First-principles data

A two-dimensional (2D) nanosheet of Ta2PdS4Se2 was studied in PBEsol, where its lattice constant a equals 3.268 Å, its lattice constant b equals 18.23 Å and its height between the outermost atoms equals 3.811 Å.

Within PBE, Al6PAs4Sb [P3m1, trigonal] is found to have a lattice constant a of 4.084 Å and a lattice constant c of 20.03 Å.